Computed values

crystal, space group, system, functional, remark, E_vac − E_F [eV]
(11-20) hexagonal CaYPt4Sn2 surface, P-6m2, film thickness 11.3 Å, r2SCAN+SOC, -, 3.99
(110) orthorhombic Sc3CP surface, Cmcm, film thickness 6.6 Å, optPBE-vdW, -, 3.48
(100) tetragonal U2W surface, I4/mmm, film thickness 6.8 Å, HSE12s, -, 3.51
(001) tetragonal Cd4HgO5 surface, I4/m, film thickness 7.1 Å, r²SCAN, doubtful, 5.07
TaNiAl2, -, "(110) film, about 8 Å thick (on the ordered crystal's own axes), with Ge for the outermost Al", HSE, doubtful, 4.23
(110) tetragonal Sc3VRu4 surface, P4/mmm, film thickness 10.9 Å, GGA-PBEsol, -, 4.14
(100) tetragonal LaRu2Si2N surface, I4/mmm, film thickness 8.1 Å, r2SCAN+SOC, -, 4.27
TaMo10, C2/m, "(100) surface, 5.6 Å film", GGA-PBEsol, -, 3.82
(100) monoclinic Y2RhSn surface, P21/m, film thickness 17.4 Å, DFT-LDA, -, 3.97
(110) tetragonal ZrTi4Fe5 surface, P4/mmm, film thickness 6.3 Å, r²SCAN, doubtful, 4.42
MgPtSn, P-62m, "(10-10) surface, 4.3 Å film", HSE, doubtful, 4.23
(110) tetragonal Mn3Fe3Ni4 surface, P4/mmm, film thickness 5.2 Å, r²SCAN, -, 4.44
Sc4RhPd3, P4/mmm, "(110) surface, 11.3 Å film", mBEEF, -, 3.77
(110) tetragonal Co5GeSi4 surface, P4/m, film thickness 13.6 Å, BEEF-vdW, -, 4.82
(001) anticotunnite magnesium silicide surface, -, film thickness 12.0 Å, GGA-PBEsol, -, 3.71
(101) tetragonal Ir4Rh3 surface, I4/mmm, film thickness 8.0 Å, r²SCAN, -, 4.81
MnFe2Ni, P4mm, "(110) surface, 5.2 Å film", HISS, doubtful, 4.32
TaV2Ge6, C222, "(001) surface, 6.6 Å film", HSE, -, 4.34
PtFeO2, -, "slab cut parallel to the (11-20) plane, film thickness ~8 Å, plane indexed on the ordered lattice, Ni replacing the outermost Fe atoms", HSE03, doubtful: this k-mesh is coarse for a metal, 4.43
Zr4NiP, P4/mcc, "(101) surface, 6.1 Å film", GGA-PBEsol, -, 3.50
CaYPt2, Amm2, "(010) surface, 9.6 Å film", N12, -, 3.20
(100) tetragonal HfCuSi2 surface, P4/nmm, film thickness 9.1 Å, r²SCAN, -, 4.53
(100) tetragonal Ta3Mo surface, I4/mmm, film thickness 6.9 Å, GGA-PBEsol, -, 4.80
(100) orthorhombic AgCu5 surface, Cmmm, film thickness 10.9 Å, r²SCAN, -, 4.50